- Hf3ZrTiSe10, Cl substituting for Se (site 2 of 10) in a sheet, 1 in 20: vdW-DF-cx WF 5.15 eV
- InRuSc [P-62m], (10-10) surface, slab thickness = 17.5 Å: r²SCAN WF 4.22 eV
- Al5Fe3 [P4/mmm], (110) surface, slab thickness = 4.1 Å: r²SCAN WF 4.40 eV
- PdMoTiZr [F-43m], (110) surface, slab thickness = 4.5 Å: GGA-PBEsol WF 4.09 eV
- USiS [P4/nmm], (100) surface, 9.3 Å film: GGA-PBEsol WF 3.64 eV
- Sn3TiS2Se6 [Cm], 2D sheet, 1-layer slab: DFT-LDA WF 6.12 eV
- Zr6SiSb2 [P-62m], (10-10) surface, slab thickness = 6.5 Å: HSE WF 3.61 eV
- FeMoV2 [Fm-3m], (110) surface, slab thickness = 8.3 Å: HSE WF 4.83 eV